First-principles data

r2SCAN+rVV10 predicts that tetrakis(dimethylamido)hafnium adsorbed on a full inhibitor layer of diethyl disulfide (bound by Et2S2 → 2 C2H5S*; 2.5 per nm²) on bare ruthenium(0001) (surface cell area 1.57 nm²) has a nearest-neighbour distance from the molecule's Hf to inhibitor H of 3.27 angstrom, a precursor Hf height above the top non-hydrogen atom of the undisturbed layer of 3.7 angstrom and a net Bader charge of the adsorbed molecule of 0.02 e.

r2SCAN+rVV10 predicts that (cyclopentadienyl)trimethoxohafnium adsorbed on a full inhibitor layer of butanethiol (bound by BuSH + OH* → C4H9S* + H2O; 3.3 per nm²) on amorphous HfO₂ with 6.7×10¹⁴ OH/cm² (surface cell area 1.19 nm²) (remark: one patch of a glass that a learned potential made) has a nearest-neighbour distance from the molecule's Hf to inhibitor H of 3.32 angstrom, a precursor Hf height above the top non-hydrogen atom of the undisturbed layer of 0.8 angstrom and a net Bader charge of the adsorbed molecule of -0.01 e.

r2SCAN+rVV10 predicts that HfCl4 adsorbed on a full inhibitor layer of (dimethylamino)trimethylsilane (bound by SiMe3(NMe2) + H* → SiC3H9* + C2H7N; 2.3 per nm²) on hydroxylated rutile SnO2(110), with 4.7 terminal OH and 4.7 bridging OH per nm² (1.29 nm² cell) (remark: sensitive to the slab's thickness) has a nearest-neighbour distance from the molecule's Hf to inhibitor H of 3.25 angstrom, a precursor Hf height above the top non-hydrogen atom of the undisturbed layer of 3.4 angstrom and a net Bader charge of the adsorbed molecule of 0.00 e.

r2SCAN+rVV10 predicts that tetrakis(dimethylamido)hafnium adsorbed on a full inhibitor layer of butanethiol (bound by BuSH → C4H9S* + ½ H2; 5.9 per nm²) on bare copper(100) (surface cell area 1.01 nm²) has a nearest-neighbour distance from the molecule's Hf to inhibitor H of 3.29 angstrom, a precursor Hf height above the top non-hydrogen atom of the undisturbed layer of 3.7 angstrom and a net Bader charge of the adsorbed molecule of 0.02 e.

r2SCAN+rVV10 predicts that HfCl4 adsorbed on a full inhibitor layer of butylsilane (bound by SiH3(nBu) → SiC4H11* + ½ H2; 4.7 per nm²) on bare tungsten(110) (surface cell area 1.48 nm²) has a nearest-neighbour distance from the molecule's Hf to inhibitor H of 2.85 angstrom, a precursor Hf height above the top non-hydrogen atom of the undisturbed layer of 2.6 angstrom and a net Bader charge of the adsorbed molecule of 0.00 e.

r2SCAN+rVV10 predicts that HfCl4 adsorbed on a full inhibitor layer of butanethiol (bound by BuSH → C4H9S* + ½ H2; 7.0 per nm²), less one molecule per cell, on bare rhodium(111) (surface cell area 0.99 nm²) (remark: r2SCAN+rVV10's magnetism here may be an artefact; the reference layer relaxed to a lower form) has a nearest-neighbour distance from the molecule's Hf to inhibitor H of 2.98 angstrom, a precursor Hf height above the top non-hydrogen atom of the undisturbed layer of 2.9 angstrom and a net Bader charge of the adsorbed molecule of -0.01 e.

r2SCAN+rVV10 gives tetrakis(dimethylamido)hafnium adsorbed on a full inhibitor layer of butylphosphonic acid (bound by BuPO3H2 → PC4H10O3* + ½ H2; 5.4 per nm²) on bare cobalt(0001) (surface cell area 1.47 nm²) a nearest-neighbour distance from the molecule's Hf to inhibitor H of 3.45 angstrom, a precursor Hf height above the top non-hydrogen atom of the undisturbed layer of 4.0 angstrom and a net Bader charge of the adsorbed molecule of 0.01 e.

r2SCAN+rVV10 predicts that tetrakis(dimethylamido)hafnium adsorbed on a full inhibitor layer of pinacolborane (bound by HBpin + H* → BC6H12O2* + H2; 1.7 per nm²) on amorphous Si₃N₄, surface groups: 4.3 NH₂/nm² + 4.3 NH/nm² (surface cell area 1.16 nm²) (remark: one patch of a glass that a learned potential made; the slab has a lower form) has a nearest-neighbour distance from the molecule's Hf to inhibitor H of 3.26 angstrom, a precursor Hf height above the top non-hydrogen atom of the undisturbed layer of 0.3 angstrom and a net Bader charge of the adsorbed molecule of 0.02 e.

r2SCAN+rVV10 gives tetrakis(dimethylamido)hafnium adsorbed on a full inhibitor layer of aniline (bound by aniline + OH* → C6H6N* + H2O; 3.8 per nm²) on disordered RuO₂ layer on Ru(0001), with 3.8 OH per nm² (a model of ruthenium's native oxide) (surface cell area 1.57 nm²) (remark: one patch of a glass that a learned potential made) a nearest-neighbour distance from the molecule's Hf to inhibitor H of 3.06 angstrom, a precursor Hf height above the top non-hydrogen atom of the undisturbed layer of 2.2 angstrom and a net Bader charge of the adsorbed molecule of 0.02 e.